Computed values

BaPbSn2O6 (Imm2) by HSE06 -> calculated band gap 2.57 eV
Li2CoAl2Si (P-3m1) by r²SCAN -> density 3.49 g/cm³, energy above competing phases 183 meV/atom, cohesive energy 3.47 eV/atom, states at Fermi level 0.26 per eV per atom
Lu2AgCuSe4 (Pmn21) by r2SCAN+D4, averaged at 300 K -> mean hole mass 0.84 mₑ
β-lithium metatitanate by HSE06 -> static permittivity 30.6 [observed: static permittivity 22 (ceramic, microwave frequency)]